{"compound": "Si_2O≡Si dangling bond near the Si(001)/SiO2 interface", "system": "1.2 Å into the Si from interface 1, total charge 0, reaction: Si-H + H2O → Si-OH + H2", "method": "RPBE", "remark": "one path at one site in one model; not checked against measurements", "forward barrier [eV]": 1.51}
{"compound": "Gd–Ti co-doped polar o-phase Hf0.5Zr0.5O2 (Pca2_1) with Gd on 6.25% and Ti on 3.12% of cation sites, compensated by vacancies on 1.56% of O sites", "system": "zero pressure, single Zr15Hf14Gd2TiO63 SQS realization, uniform (no nucleation or domain walls) switching through the tetragonal phase", "method": "LDA", "remark": "not checked against measurements", "switching barrier [meV per formula unit]": 25.5, "energy of the reversed state relative to the start, with the dopants left in place [meV per formula unit]": 2.2, "spontaneous polarization (half the charge switched along c) [μC/cm²]": 50.3}